Mg2GaSi (Amm2) by r²SCAN → interband ε2 (0.5 eV) 2.1, interband ε2 (0.75 eV) 5.3, interband ε2 (1 eV) 8.3, interband ε2 (1.25 eV) 8.6, interband ε2 (1.5 eV) 8.0, interband ε2 (2 eV) 13
Sc3Ga5 (Cmcm) by r²SCAN → interband ε2 (0.5 eV) 82, interband ε2 (0.75 eV) 52, interband ε2 (1 eV) 43, interband ε2 (1.25 eV) 32, interband ε2 (1.5 eV) 22, interband ε2 (2 eV) 18
Y2PdCu (P21/m) by r²SCAN → interband ε2 (3 eV) 7.2, interband ε2 (5 eV) 5.9
Hf2Cr3Si (P63/mmc) by r²SCAN → interband ε2 (0.5 eV) 58, interband ε2 (0.75 eV) 53, interband ε2 (1 eV) 50, interband ε2 (1.25 eV) 40, interband ε2 (1.5 eV) 35, interband ε2 (2 eV) 28
GaAl8 (I4/mmm) by r²SCAN → interband ε2 (3 eV) 7.1, interband ε2 (5 eV) 1.3
CuZn5 (Cm) by r²SCAN → interband ε2 (0.5 eV) 45, interband ε2 (0.75 eV) 13, interband ε2 (1 eV) 5.9, interband ε2 (1.25 eV) 5.8, interband ε2 (1.5 eV) 14, interband ε2 (2 eV) 42
VFe2Ru (F-43m) by r²SCAN → interband ε2 (3 eV) 36, interband ε2 (5 eV) 8.9
BaMo6Te8 (R-3) by r2SCAN+rVV10 → interband ε2 (0.5 eV) 13, interband ε2 (0.75 eV) 6.5, interband ε2 (1 eV) 8.8, interband ε2 (1.25 eV) 4.9, interband ε2 (1.5 eV) 5.2, interband ε2 (2 eV) 8.1
TiRh2Zn (P4/mmm) by r²SCAN → interband ε2 (3 eV) 24, interband ε2 (5 eV) 12
Ca3Cd2In (Cmmm) by r²SCAN → interband ε2 (0.5 eV) 43, interband ε2 (0.75 eV) 15, interband ε2 (1 eV) 8.4, interband ε2 (1.25 eV) 6.1, interband ε2 (1.5 eV) 5.8, interband ε2 (2 eV) 12
HfPd9Zn2 (P4/mmm) by r²SCAN → interband ε2 (0.5 eV) 77, interband ε2 (0.75 eV) 47, interband ε2 (1 eV) 26, interband ε2 (1.25 eV) 19, interband ε2 (1.5 eV) 17, interband ε2 (2 eV) 26
La6CuAg5 (Cmmm) by r²SCAN → interband ε2 (3 eV) 7.0, interband ε2 (5 eV) 4.8